Calculated properties

Ta6FeP2 (tantalum iron phosphide) (#189) (shear strain of +1.12% between the [1-100] and [11-20] directions) was studied in r²SCAN, where its average distance from each atom to its closest neighbor equals 2.555 angstrom, its minimum first-shell coordination distance d_min of Fe equals 2.430 angstrom and its distance from Fe to its farthest first-shell neighbor equals 2.441 angstrom.
Mn2Co3NiAu2N (#42) (ε_biax = -2.25% in the (001) plane, all other strains zero) was studied in r²SCAN, where its average distance from each atom to its closest neighbor equals 2.097 angstrom, its minimum first-shell coordination distance d_min of Co equals 1.936 angstrom and its distance from Co to its farthest first-shell neighbor equals 1.994 angstrom.
Within r²SCAN, Co3Cu2AgSb6 (cobalt copper silver antimonide) (#148) (cell parameters taken from Co3AgPd2Sb6) is found to have an average distance from each atom to its closest neighbor of 2.585 angstrom and an average Cu-site bond length (8 nearest neighbors) of 2.759 angstrom.
TiMo3Se6Te2 (#44) (ε_biax = +2.25% in the (010) plane, all other strains zero) was studied in r2SCAN+D3(BJ), where its average distance from each atom to its closest neighbor equals 2.581 angstrom, its minimum first-shell coordination distance d_min of Ti equals 2.559 angstrom and its distance from Ti to its farthest first-shell neighbor equals 2.615 angstrom.
Within HSE, TiPd2O6 (titanium palladium oxide) (#162) (cell parameters taken from ZrPd2O6) is found to have an average distance from each atom to its closest neighbor of 2.017 angstrom and an average Ti-site bond length (6 nearest neighbors) of 2.047 angstrom.
Within r²SCAN, Ga4Al3P6As (#160) (cell parameters taken from In4Al3P6As) is found to have an average distance from each atom to its closest neighbor of 2.479 angstrom and an average Ga-site bond length (4 nearest neighbors) of 2.490 angstrom.
Within GGA-PBEsol, In6Al2O (indium aluminum oxide) (#225) (cell parameters taken from Sc6Al2O) is found to have an average distance from each atom to its closest neighbor of 2.433 angstrom and a mean distance between the In site and its first-shell neighbors of 2.244 angstrom.
In3Ga4BSb8 (#156) (+2.4% strain along [11-20], no Poisson relaxation) was studied in r²SCAN, where its average distance from each atom to its closest neighbor equals 2.650 angstrom, its minimum first-shell coordination distance d_min of Sb equals 2.324 angstrom and its distance from Sb to its farthest first-shell neighbor equals 2.843 angstrom.
NbTiMoCo (P4mm) (on the lattice of HfTiMoCo) was studied in GGA-PBEsol, where its average distance from each atom to its closest neighbor equals 2.689 angstrom and its average Nb-site bond length (14 nearest neighbors) equals 2.883 angstrom.
Within r²SCAN, HfPd4Sn3 (R-3m) (on the lattice of HfPd4Al3) is found to have an average distance from each atom to its closest neighbor of 2.672 angstrom and a mean distance between the Sn site and its first-shell neighbors of 2.844 angstrom.
Within r²SCAN, A15 V3Au (+2% strain along [110], no Poisson relaxation) is found to have an average distance from each atom to its closest neighbor of 2.502 angstrom, a minimum first-shell coordination distance d_min of V of 2.422 angstrom and a distance from V to its farthest first-shell neighbor of 3.024 angstrom.
KCO2H (#63) (ε_biax = +2% in the (100) plane, all other strains zero) was studied in HSE, where its average distance from each atom to its closest neighbor equals 1.522 angstrom, its minimum first-shell coordination distance d_min of K equals 2.878 angstrom and its distance from K to its farthest first-shell neighbor equals 3.598 angstrom.
rubidium orthosilicate (Rb4SiO4) (#2) (-3% strain along [100], no Poisson relaxation) was studied in r²SCAN, where its average distance from each atom to its closest neighbor equals 2.126 angstrom, its minimum first-shell coordination distance d_min of Rb equals 2.645 angstrom and its distance from Rb to its farthest first-shell neighbor equals 3.033 angstrom.
Ca3PSb (#59) (cell parameters taken from Sr3PSb) was studied in HSE, where its average distance from each atom to its closest neighbor equals 3.118 angstrom and its average Ca-site bond length (3 nearest neighbors) equals 3.123 angstrom.
MgAuF5 (P-1) was studied in GGA-PBEsol (remark: doubtful), where its average distance from each atom to its closest neighbor equals 1.924 angstrom.
Within GGA-PBEsol, silver iron oxide (AgFeO2) (#194) (↑↑↓↓) is found to have an average distance from each atom to its closest neighbor of 1.967 angstrom.
Within GGA-PBEsol, Ag4TeSe2 (P1) (+2% uniaxial strain along [100], other dimensions held) is found to have an average distance from each atom to its closest neighbor of 2.590 angstrom, a minimum first-shell coordination distance d_min of Te of 2.678 angstrom and a distance from Te to its farthest first-shell neighbor of 2.963 angstrom.
Within GGA-PBEsol, MgAg5Al4 (P4/mmm) (on the lattice of MgPd5Al4) is found to have an average distance from each atom to its closest neighbor of 2.640 angstrom and a mean distance between the Ag site and its first-shell neighbors of 2.797 angstrom.
Within GGA-PBEsol, Pt3Ni (P4/mmm) (+1.6% uniaxial strain along [001], other dimensions held) is found to have an average distance from each atom to its closest neighbor of 2.637 angstrom, a minimum first-shell coordination distance d_min of Pt of 2.607 angstrom and a distance from Pt to its farthest first-shell neighbor of 2.820 angstrom.
LaRhPdSbAs (#129) (ε_biax = -4.5% in the (001) plane, all other strains zero) was studied in r²SCAN, where its average distance from each atom to its closest neighbor equals 2.633 angstrom, its minimum first-shell coordination distance d_min of As equals 2.401 angstrom and its distance from As to its farthest first-shell neighbor equals 2.401 angstrom.
Within r²SCAN, BaPtN (barium platinum nitride) (#131) (shear strain of +6.75% between the [100] and [001] directions) is found to have an average distance from each atom to its closest neighbor of 2.221 angstrom, a minimum first-shell coordination distance d_min of N of 1.931 angstrom and a distance from N to its farthest first-shell neighbor of 1.932 angstrom.
Within r²SCAN, In2B2Al3P7 (#160) (cell parameters taken from In2B2Al3As7) is found to have an average distance from each atom to its closest neighbor of 2.311 angstrom and a mean distance between the P site and its first-shell neighbors of 2.412 angstrom.
HfSn2TiS8 (C2/m) (+3.6% biaxial strain in the (001) plane, other dimensions held) was studied in HSE, where its average distance from each atom to its closest neighbor equals 2.511 angstrom, its minimum first-shell coordination distance d_min of Ti equals 2.454 angstrom and its distance from Ti to its farthest first-shell neighbor equals 2.520 angstrom.
intermetallic Zr2Co2Sn (#127) (+3% strain along [001], no Poisson relaxation) was studied in r²SCAN, where its average distance from each atom to its closest neighbor equals 2.664 angstrom, its minimum first-shell coordination distance d_min of Zr equals 2.669 angstrom and its distance from Zr to its farthest first-shell neighbor equals 2.720 angstrom.
CaLiSeF (#129) (cell parameters taken from SrLiSeF) was studied in GGA-PBEsol, where its average distance from each atom to its closest neighbor equals 2.501 angstrom and its average Ca-site bond length (4 nearest neighbors) equals 2.392 angstrom.
Within r²SCAN, Y3SiN (#63) (ε_biax = +1% in the (001) plane, all other strains zero) is found to have an average distance from each atom to its closest neighbor of 2.559 angstrom, a minimum first-shell coordination distance d_min of Y of 2.429 angstrom and a distance from Y to its farthest first-shell neighbor of 2.486 angstrom.
Ba2Hf13O22 (Cmce) (on the lattice of Ba2Ti13O22) was studied in r²SCAN, where its average distance from each atom to its closest neighbor equals 2.044 angstrom and its average Hf-site bond length (6 nearest neighbors) equals 2.081 angstrom.
caesium lead bromide (CsPbBr3) (#127) (ε_biax = +2.4% in the (001) plane, all other strains zero) was studied in HSE, where its average distance from each atom to its closest neighbor equals 3.199 angstrom, its minimum first-shell coordination distance d_min of Br equals 3.017 angstrom and its distance from Br to its farthest first-shell neighbor equals 3.054 angstrom.
Within r²SCAN, stannite copper zinc tin selenide (shear strain of +6.75% between the [110] and [001] directions) is found to have an average distance from each atom to its closest neighbor of 2.430 angstrom, a minimum first-shell coordination distance d_min of Se of 2.399 angstrom and a distance from Se to its farthest first-shell neighbor of 2.610 angstrom.
Zn2Fe3Ge (zinc iron germanide) (#166) (up-up-down spin configuration) was studied in GGA-PBEsol, where its average distance from each atom to its closest neighbor equals 2.473 angstrom.
Within r²SCAN, NbVO5 (niobium vanadium oxide) (#129) (+2% strain along [001], no Poisson relaxation) is found to have an average distance from each atom to its closest neighbor of 1.726 angstrom, a minimum first-shell coordination distance d_min of V of 1.711 angstrom and a distance from V to its farthest first-shell neighbor of 1.711 angstrom.
V2AlC MAX phase (P63/mmc) (-2.4% biaxial strain in the (11-20) plane, other dimensions held) was studied in r²SCAN, where its average distance from each atom to its closest neighbor equals 2.149 angstrom, its minimum first-shell coordination distance d_min of V equals 1.983 angstrom and its distance from V to its farthest first-shell neighbor equals 1.998 angstrom.